Computed values

Q: What does r2SCAN+rVV10 give for rhombohedral Np3Ag2TlS8 (R3m)?
A: The average volume per atom is 24.8 Å^3/atom.

Q: What does r2SCAN meta-GGA give for orthorhombic Al4ZnNi2La (Immm)?
A: The average volume per atom is 16.9 Å^3/atom.

Q: What does r2SCAN meta-GGA give for Y4ScAg5 (P4/mmm)?
A: The average volume per atom is 23.0 Å^3/atom.

Q: What does r2SCAN+rVV10 give for monoclinic ZrPbBr6 (C2/m)?
A: The average volume per atom is 33.4 Å^3/atom.

Q: What does r2SCAN meta-GGA give for triclinic Cr6CN3 (P1)?
A: The average volume per atom is 9.8 Å^3/atom.

Q: What does r2SCAN+rVV10 give for trigonal PrCaKCl6 (P-31c)?
A: The average volume per atom is 31.7 Å^3/atom.

Q: What does r2SCAN+U give for TlPbUBr6 (P-31c)?
A: The average volume per atom is 40.1 Å^3/atom.

Task: estimate the r2SCAN+U result for monoclinic Al2FeCa2Si3O13 (P2_1/m).
Answer: average volume per atom 11.0 Å^3/atom

Task: estimate the r2SCAN+rVV10 result for C24H12Br2F8N6O2 (P-1).
Answer: average volume per atom 11.1 Å^3/atom

Q: What does r2SCAN+U+rVV10 give for trigonal MoTlCsCl6 (P312)?
A: The average volume per atom is 35.3 Å^3/atom.

Task: estimate the r2SCAN+rVV10 result for triclinic YAsSe4 (P-1).
Answer: average volume per atom 27.5 Å^3/atom

Task: estimate the r2SCAN meta-GGA result for Sc2Rh2O7 (Fd-3m).
Answer: average volume per atom 10.7 Å^3/atom